formula & space group & theory & remark & E$_{form}$ [eV per atom] \\
\hline
ReSSe & R3m & PET-MAD-S 1.6 (machine-learned potential) & doubtful: it includes the strain energy of another functional's geometry & -0.2 \\